{"compound": "Hf9AlSi4", "space_group": "I4/mcm", "method": "r2SCAN meta-GGA", "magnetic moment [Bohr magnetons per atom]": 0.00}
{"compound": "orthorhombic Al₃AsTe₃", "space_group": "C222₁", "method": "r²SCAN+rVV10", "magnetic moment [Bohr magnetons per atom]": 0.00}
{"compound": "TiV2C2", "space_group": "Immm", "method": "r2SCAN meta-GGA", "magnetic moment [Bohr magnetons per atom]": 0.00}
{"compound": "cubic Ba₄IrPb₁₂", "space_group": "Im3̄m", "method": "r2SCAN meta-GGA", "magnetic moment [Bohr magnetons per atom]": 0.00}
{"compound": "Th3MnSi5", "space_group": "Imma", "method": "r2SCAN meta-GGA", "magnetic moment [Bohr magnetons per atom]": 0.00}
{"compound": "Sc2W3N6", "space_group": "Cm", "method": "r2SCAN meta-GGA", "magnetic moment [Bohr magnetons per atom]": 0.00}
{"compound": "orthorhombic RbNaGe₂O₅", "space_group": "Pna2₁", "method": "HSE06 hybrid DFT", "magnetic moment [Bohr magnetons per atom]": 0.00}
{"compound": "Pb2TiO4", "space_group": "P42/mbc", "method": "r²SCAN+U", "magnetic moment [Bohr magnetons per atom]": 0.00}
{"compound": "cubic Cs₄Na₂Gd₂H₃F₉", "space_group": "Pm3̄m", "method": "r2SCAN meta-GGA", "remark": "the magnetic order is undecided", "magnetic moment [Bohr magnetons per atom]": 0.70}
{"compound": "NiMnF8", "space_group": "P-421m", "method": "r²SCAN+rVV10", "magnetic moment [Bohr magnetons per atom]": 0.00}
{"compound": "orthorhombic PtCd", "space_group": "Pmma", "method": "r2SCAN meta-GGA", "magnetic moment [Bohr magnetons per atom]": 0.00}
{"compound": "rhombohedral Mg₂VB₄", "space_group": "R3̄m", "method": "r2SCAN meta-GGA", "magnetic moment [Bohr magnetons per atom]": 0.00}
{"compound": "rhombohedral Ba₂Pt", "space_group": "R3̄m", "method": "rev-vdW-DF2", "magnetic moment [Bohr magnetons per atom]": 0.00}
{"compound": "trigonal Bi₁₄SnTcAs₈S₁₂", "space_group": "P3m1", "method": "r2SCAN meta-GGA", "magnetic moment [Bohr magnetons per atom]": 0.00}
{"compound": "Li2Zr3N4", "space_group": "R-3m", "method": "r2SCAN meta-GGA", "magnetic moment [Bohr magnetons per atom]": 0.00}
{"compound": "monoclinic LiCd₂InS₄", "space_group": "P2/m", "method": "HSE06+D3", "magnetic moment [Bohr magnetons per atom]": 0.00}
{"compound": "tetragonal Cd₄S₃Br₂", "space_group": "I4̄m2", "method": "r²SCAN+rVV10", "magnetic moment [Bohr magnetons per atom]": 0.00}
{"compound": "monoclinic ZnZrSn₅O₁₃", "space_group": "C2/m", "method": "HSE06 hybrid DFT", "magnetic moment [Bohr magnetons per atom]": 0.00}
{"compound": "cubic Ac₂GaAlO₆", "space_group": "Fm3̄m", "method": "DFT (PBEsol)", "magnetic moment [Bohr magnetons per atom]": 0.00}
{"compound": "WMoSe2S2", "space_group": "P-6m2", "method": "r²SCAN+rVV10", "magnetic moment [Bohr magnetons per atom]": 0.00}
{"compound": "Rb3Bi2(PO4)3", "space_group": "C2/c", "method": "r2SCAN meta-GGA", "magnetic moment [Bohr magnetons per atom]": 0.00}
{"compound": "cubic HfPd₇", "space_group": "Fm3̄m", "method": "r2SCAN meta-GGA", "magnetic moment [Bohr magnetons per atom]": 0.00}
{"compound": "tetragonal KMo₄O₈", "space_group": "I4/m", "method": "r²SCAN+U+rVV10", "magnetic moment [Bohr magnetons per atom]": 0.69}
{"compound": "orthorhombic Li₂CuAlSiS₅", "space_group": "C222₁", "method": "HSE06 hybrid DFT", "magnetic moment [Bohr magnetons per atom]": 0.00}